Calculated properties

Al1 Bi1 O3 (Cm); r²SCAN+rVV10; density: 8.07 g/cc; decomposition energy ΔEd (compound minus competing phases): 36 meV/atom; cohesive energy Ec: 5.29 eV per atom [expt.: Al1 Bi1 O3 (perovskite, R3c): density 8.201 g/cm³ (from unit-cell volume)]
Li4 O5 Te1 (I4/m); r²SCAN+rVV10; density: 4.36 g/cc; decomposition energy ΔEd (compound minus competing phases): 22 meV/atom; cohesive energy Ec: 4.26 eV per atom
Cl6 Fe1 Nb1 (C2); r²SCAN+U+rVV10; density: 3.05 g/cc; decomposition energy ΔEd (compound minus competing phases): 39 meV/atom
Cs1 I3 K1 (I4/mmm); r²SCAN+rVV10; density: 3.74 g/cc; decomposition energy ΔEd (compound minus competing phases): 41 meV/atom; cohesive energy Ec: 2.59 eV per atom